According to r2SCAN on HSE06 geometries, a zirconium–titanium defect pair (Zr_Hf–Ti_Hf) in monoclinic hafnia (charge -1, spin 1/2, about C1 symmetry, nucleus: O with 1 Ti at 2.03 Å, 1 Zr at 2.03 Å and 1 Hf at 2.09 Å, 2.03 Å from the atom with the most spin) has a ¹⁷O quadrupolar coupling constant CQ of -1.04 MHz and a ∫(ρ↑ − ρ↓) dV over the atom's Voronoi cell of 0.013 electrons. At the ωB97M-V/SMD//B3LYP-D4 level, the first transition state in the aqueous cleavage of the Si-H bond of SiH(OH)2-H by water (3 further explicit waters, in pure water, associative path; at this point: Si-O forms and H transfer) shows a Wiberg bond index (WBI) for the Si-H bond to the departing group of 0.76, a partial charge on the central Si from IAO population analysis of 1.38 e, a partial charge on the leaving hydrogen from intrinsic atomic orbital analysis of -0.30 e and a bond order (Wiberg) of the nascent Si–O bond of 0.50. At the r²SCAN level, an In atom (bonded to 5 O; 3.78 Å from the defect) at an O vacancy with one H 3.4 Å away (charge -1; as H on metal; the missing O was bonded to 1 In, 1 Ga and 2 Zn; the metals nearest to the vacant site are In at 1.4 Å, In at 2.1 Å, In at 2.1 Å, Zn at 3.0 Å and Ga at 3.4 Å) in amorphous oxide with a metal composition of In:Ga:Zn = 4:2:3 (remark: such values missed their lab check, which had only other elements; a learned potential made the glass; metals trap two of the electrons, and in HSE06 such forms are almost never as stable as charge +1) shows a ¹¹⁵In C_Q of -185 MHz and a quadrupolar asymmetry of 0.64. At the DD-PBE0 on HSE06 geometries level, Bi on Ge's site next to P on Ge's site in diamond-cubic Ge in Fd-3m (at the measured lattice, charge +1, spin 1/2, about Cs symmetry, nucleus: Ge with 4 Ge at 2.44 to 2.45 Å, 8.35 Å from the atom with the most spin, mean of 2 alike) (remark: this charge is never the stable one; the isotropic part lacks core polarization) shows an isotropic component of the germanium-73 hyperfine tensor of -17.1 MHz and an anisotropic ⁷³Ge hyperfine coupling constant b (A∥ = a + 2b) of -0.63 MHz. According to LAK on r2SCAN geometries, a Ga atom (bonded to 4 O; 3.18 Å from the defect) at interstitial H (charge +1; as a hydroxyl; nearest metals Ga at 2.3 Å, Ga at 2.8 Å, Ga at 2.9 Å, Zn at 2.9 Å and Ga at 3.1 Å) in amorphous Ga-Zn oxide (Ga:Zn = 5:1) (remark: such values missed their lab check; a learned potential made the glass) has a ⁷¹Ga quadrupolar coupling constant C_Q of -20.2 MHz. According to PBEsol on r2SCAN geometries, the model's only W atom bonded to ten W, one Al and one O in the electrode in a stack of pair of W(110) electrodes separated by amorphous Al2O3 (remark: atoms' shifts narrowly missed their lab check; one small model of the interface; the stack has a lower, rebuilt form) has an initial-state contribution to the W 4f binding energy shift, referenced to the average over atoms inside the electrode of 0.20 eV. At the PBEsol on HSE06 geometries level, a phosphorus–fluorine defect pair (P_Si–F_O) in sinoite (disilicon dinitride oxide) (charge -1, spin 1/2, about C1 symmetry, nucleus: P with 3 N at 1.74 to 2.13 Å and 1 Si at 2.49 Å, part of the defect and with the most spin) (remark: this charge is never the stable one) shows a ∫(ρ↑ − ρ↓) dV over the atom's Voronoi cell of 0.412 electrons. According to RPBE, a cluster of 3 Pd atoms on Mo(110) precovered with 0.5 ML of O at threefold sites in a (2×1) pattern (energetically lowest form found, including reactive binding to the surface) (remark: the same calculation in r2SCAN+rVV10 missed its lab check; it reacts with the surface, and a lower structure may well be missing) has an average adatom–adatom binding energy per atom of the cluster, isolated-adatom reference (positive = attractive) of 0.28 eV and an Eb/n relative to isolated gas-phase atoms (positive = bound) of 3.08 eV. At the DD-RSH-CAM level, phosphorus in an interstitial position (P_i) in zinc blende aluminum arsenide in F-43m, #216 (remark: a lower state may be missing; the guest may have taken a host atom's site; a charge may not be stable; a further charge may be stable; this method missed its lab check) shows a maximum stable charge state of 3 e. According to r2SCAN on r2SCAN+rVV10 geometries, a C atom (in C5H16NSi, which has no bond to the surface; bonded to 3 H and Si; C-Si 1.87 Å) of reacted SiMe3(NMe2) (turned into C5H16NSi (with H from the slab, with no bond to the surface)) on OH-terminated GaN(0001) with H2O replacing OH on one in four of the top Ga atoms (0.95 nm⁻² coverage) (remark: the slab has an unscreened polarization field; the surface is metastable, as it has a lower form; other products may be lower) has a C Bader charge (ground state) of -0.74 e, a Bader charge on core-ionised C, counting the hole's positive charge of -1.38 e and a gain in QTAIM electron population of the adsorbate due to the core hole (exaggerates the charge transfer) of 0.07. At the LC-ωPBE-D3(BJ)/SMD//B3LYP-D4 level, aqueous H2O2/NH3 oxidation of the edge SiF2-Si bond on an H-terminated Si10 cage representing Si(100) (3 additional explicit water molecules, 1 M preassociated etchant, stepwise oxidation) (remark: this method missed its lab check) shows a Gibbs free energy of the reactant complex relative to the separated reactants at 25 °C of 35.5 kJ mol⁻¹, a free energy of activation from the separated reactants to the first transition state at 25 °C (Si–O bond formation with 2 hydrogen transfers) of 28.0 kJ mol⁻¹, a Gibbs energy of the addition intermediate at 25 °C measured from the isolated reactants of -6.1 kJ mol⁻¹, a G(TS2) − G(separated reactants) at 25 °C (TS2: Si–O formation, Si–Si and O–O cleavage) of 21.8 kJ mol⁻¹ and a Gibbs free energy change from the separated reactants to the product complex at 25 °C of -528.1 kJ mol⁻¹. At the r2SCAN+rVV10 level, an isolated (01-11)-oriented La2O3 film with 6 cation layers, taken from the hexagonal P-3m1 structure (indexed on a 3.9 × 3.9 × 6.1 Å cell, 2×1 supercell, 1 O per face each replaced by 2 Cl, per 55 Å² cell) (remark: not checked against measurements) shows a surface energy σ (mean of both faces, relative to the crystal and free HCl and H2O at 0 K) of 0.0 J/m2, an energy relative to the bulk hexagonal (P-3m1) phase and free HCl and H2O at 0 K of -11.5 meV per cation, a ΔE per O → 2 Cl exchange vs. the bare slab (HCl in, H2O out, negative if favorable) of -3.322 eV, an absolute vacuum-level difference between the two surfaces of 0.00 eV and an ionization potential change ΔI compared with the bare slab (bulk valence band top to vacuum level, both faces averaged) of 2.14 eV.